magnesium cadmium zinc telluride (MgCdZnTe$_{3}$) (Cm), (010) slab, 8.9 Å film
functional: HSE06 hybrid DFT
calculated energy gap: 2.73 eV